Computed values

We ran HSE06 on Ni₈Sn in I4/mmm, no. 139 ((001) biaxial strain, ε = +3%) (remark: doubtful: the cell isn't fully relaxed) and found that its electronic DOS in a window of about ±0.2 eV centered on the Fermi energy is 0.301 states/eV per atom, its spin polarization ratio near the Fermi energy is -16.45 %, its maximum site-projected spin moment is 0.858 μ_B, its strain energy Es is 7.066 meV atom⁻¹ and its average in-plane stress (σxx + σyy)/2 (tensile > 0) is 0.813 GPa.

When Ti₂TaCu₃ in P2/m, no. 10 (in the Ti₂TaAl₃ lattice) is calculated with LDA, the electronic DOS in a window of about ±0.2 eV centered on the Fermi energy is 1.168 states/eV per atom.

When VWNbRu in F4̄3m, no. 216 is calculated with HSE06, the electronic DOS in a window of about ±0.2 eV centered on the Fermi energy is 0.257 states/eV per atom.

When In2Al2N3Sb in Pm is calculated with LDA, the electronic DOS in a window of about ±0.2 eV centered on the Fermi energy is 0.157 states/eV per atom.

We ran r²SCAN+SOC on Y2PdSn3 in Cm (on the lattice of Ca2PdSn3) (remark: doubtful: a control may not isolate what it is meant to, or may not be quite as described) and found that its electronic DOS in a window of about ±0.2 eV centered on the Fermi energy is 0.449 states/eV per atom.

We ran PBEsol on V₄WOs in Cmmm, no. 65 and found that its electronic DOS in a window of about ±0.2 eV centered on the Fermi energy is 0.474 states/eV per atom, its arithmetic mean of the Voigt and Reuss shear moduli is 124.0 GPa, its Young's modulus (Voigt–Reuss–Hill average) is 321.2 GPa, its Poisson's ratio (Voigt–Reuss–Hill average) is 0.295, its polycrystalline longitudinal sound velocity is 5.976 km/s and its polycrystalline transverse sound velocity is 3.224 km/s.

We ran HSE06+D3(BJ) on 1T-TaTe₂ in P3̄m1, no. 164 and found that its electronic DOS in a window of about ±0.2 eV centered on the Fermi energy is 0.444 states/eV per atom and its mean Fermi speed is 6.950 10⁵ m/s.

We ran HSEsol+SOC on MoPt2 in Immm (-3% uniaxial strain along [010], other dimensions held) and found that its electronic DOS in a window of about ±0.2 eV centered on the Fermi energy is 0.448 states/eV per atom, its mean Fermi speed is 6.429 10⁵ m/s, its strain energy Es is 22.09 meV atom⁻¹ and its uniaxial normal stress (compression negative) is -16.54 GPa.

When Ta3Ru in Fm-3m is calculated with OFR2, the electronic DOS in a window of about ±0.2 eV centered on the Fermi energy is 0.613 states/eV per atom and the mean Fermi speed is 5.054 10⁵ m/s.

We ran rSCAN on ScCu₂ in P6/mmm, no. 191 (in the ScZn₂ lattice) and found that its electronic DOS in a window of about ±0.2 eV centered on the Fermi energy is 0.701 states/eV per atom and its mean Fermi speed is 4.525 10⁵ m/s.

We ran LDA+SOC on GeSi4C in Imm2 and found that its electronic DOS in a window of about ±0.2 eV centered on the Fermi energy is 0.040 states/eV per atom.

When trigonal BaSi₂ is calculated with HSE06, the electronic DOS in a window of about ±0.2 eV centered on the Fermi energy is 0.203 states/eV per atom and the mean Fermi speed is 6.221 10⁵ m/s.

When A15 V₃Ge in Pm3̄n, no. 223 (shear strain of +1.2% between the [001] and [110] directions) is calculated with r2SCAN, the electronic DOS in a window of about ±0.2 eV centered on the Fermi energy is 1.408 states/eV per atom, the strain energy Es is 0.217 meV atom⁻¹ and the shear stress is 0.528 GPa.

When BaHfBi₂ in R3̄m, no. 166 ((0001) biaxial strain, ε = +1%) is calculated with HSE06, the electronic DOS in a window of about ±0.2 eV centered on the Fermi energy is 0.148 states/eV per atom, the strain energy Es is 1.593 meV atom⁻¹ and the average in-plane stress (σxx + σyy)/2 (tensile > 0) is 0.746 GPa.

When Ta₃Pt₄Cu in Pmmm, no. 47 is calculated with LDA, the electronic DOS in a window of about ±0.2 eV centered on the Fermi energy is 0.589 states/eV per atom.

When Pt₂CuAl in P4mm, no. 99 is calculated with r2SCAN, the electronic DOS in a window of about ±0.2 eV centered on the Fermi energy is 0.319 states/eV per atom, the mean Fermi speed is 5.616 10⁵ m/s, the intraband plasma frequency ωp (isotropic average) is 4.888 eV, the in-plane Drude plasma frequency is 5.584 eV, the intraband plasma energy for polarisation parallel to the c axis is 3.054 eV and the bulk resistivity × MFP, directional mean is 13.69 10⁻¹⁶ Ω m².

When LaPt₂In₂B in P4/mmm, no. 123 is calculated with LDA, the electronic DOS in a window of about ±0.2 eV centered on the Fermi energy is 0.640 states/eV per atom.

We ran HSE06 on Ni₂PdS₄ in Cmmm, no. 65 (at 6 gigapascals) and found that its electronic DOS in a window of about ±0.2 eV centered on the Fermi energy is 0.378 states/eV per atom.

We ran MS-B86bl on V3Zn in Cmmm and found that its electronic DOS in a window of about ±0.2 eV centered on the Fermi energy is 0.984 states/eV per atom and its mean Fermi speed is 3.167 10⁵ m/s.

We ran PBEsol on Mg₃PtPd₂ in P4/mmm, no. 123 (remark: doubtful) and found that its electronic DOS in a window of about ±0.2 eV centered on the Fermi energy is 0.219 states/eV per atom.

When CdSc2Ag in P4/mmm (on the lattice of CdY2Ag) is calculated with WC, the electronic DOS in a window of about ±0.2 eV centered on the Fermi energy is 1.096 states/eV per atom and the mean Fermi speed is 2.749 10⁵ m/s.

When V₂IrCu in P4/mmm, no. 123 is calculated with SG4, the electronic DOS in a window of about ±0.2 eV centered on the Fermi energy is 1.257 states/eV per atom and the mean Fermi speed is 3.216 10⁵ m/s.

When PbCdSn2Sb4 in I-4 is calculated with r²SCAN-L, the electronic DOS in a window of about ±0.2 eV centered on the Fermi energy is 0.314 states/eV per atom.

We ran rev-vdW-DF2 on VWGe in P6̄2m, no. 189 and found that its electronic DOS in a window of about ±0.2 eV centered on the Fermi energy is 0.619 states/eV per atom.